r²SCAN predicts that calcium indium oxide (CaIn₂O₄) (Fd3̄m, no. 227) has a band gap's slope at 300 K (by thermal expansion) of -0.11 meV/K, a band gap's zero point shift (by thermal expansion) of -38 meV and a band gap's shift at 300 K (by thermal expansion) of -56 meV. r²SCAN gives GaNbO4 (P2/c) a band gap's slope at 300 K (by vibrations at a fixed lattice) of -0.65 meV/K, a band gap's zero point shift (by vibrations at a fixed lattice) of -520 meV and a band gap's shift at 300 K (by vibrations at a fixed lattice) of -616 meV. r²SCAN gives Ba(PF₆)F (P1̄, no. 2) a band gap's slope at 300 K (by vibrations at a fixed lattice) of -2.24 meV/K, a band gap's zero point shift (by vibrations at a fixed lattice) of -875 meV and a band gap's shift at 300 K (by vibrations at a fixed lattice) of -1351 meV. r²SCAN gives alpha-tellurium(IV) oxide a band gap's slope at 300 K (by vibrations at a fixed lattice) of -0.81 meV/K, a band gap's zero point shift (by vibrations at a fixed lattice) of -413 meV and a band gap's shift at 300 K (by vibrations at a fixed lattice) of -567 meV. r²SCAN predicts that InAlN₂ (Pmc2₁, no. 26) has a band gap's slope at 300 K (by vibrations at a fixed lattice) of -0.30 meV/K, a band gap's zero point shift (by vibrations at a fixed lattice) of -195 meV and a band gap's shift at 300 K (by vibrations at a fixed lattice) of -245 meV. r²SCAN gives double perovskite Ba2YSbO6 (Fm-3m) a band gap's slope at 300 K (by thermal expansion) of -0.25 meV/K, a band gap's zero point shift (by thermal expansion) of -69 meV and a band gap's shift at 300 K (by thermal expansion) of -119 meV. r²SCAN gives sulvanite Cu₃NbTe₄ a band gap's slope at 300 K (by vibrations at a fixed lattice) of -0.22 meV/K, a band gap's zero point shift (by vibrations at a fixed lattice) of -20 meV and a band gap's shift at 300 K (by vibrations at a fixed lattice) of -73 meV. r²SCAN gives Al11O15N (P1) a band gap's slope at 300 K of -0.83 meV/K, a band gap's zero point shift of -940 meV, a band gap's shift at 300 K of -1046 meV, a band gap's change from 0 to 300 K of -106 meV and a mean electronic permittivity of 3.10. r²SCAN gives Y2SiO5 (P21/c) a band gap's slope at 300 K (by vibrations at a fixed lattice) of -0.91 meV/K, a band gap's zero point shift (by vibrations at a fixed lattice) of -672 meV and a band gap's shift at 300 K (by vibrations at a fixed lattice) of -810 meV. r²SCAN predicts that HgZn3Se4 (Pmn21) has a band gap's slope at 300 K (by vibrations at a fixed lattice) of -0.19 meV/K, a band gap's zero point shift (by vibrations at a fixed lattice) of -49 meV and a band gap's shift at 300 K (by vibrations at a fixed lattice) of -89 meV. r²SCAN gives ZnSnAsP (I2₁2₁2₁, no. 24) a band gap's slope at 300 K (by vibrations at a fixed lattice) of -0.23 meV/K, a band gap's zero point shift (by vibrations at a fixed lattice) of -33 meV and a band gap's shift at 300 K (by vibrations at a fixed lattice) of -82 meV. r²SCAN predicts that GaAl3O6 (R-3) has a band gap's slope at 300 K of -0.81 meV/K, a band gap's zero point shift of -802 meV, a band gap's shift at 300 K of -908 meV, a band gap's change from 0 to 300 K of -106 meV and a mean electronic permittivity of 3.30.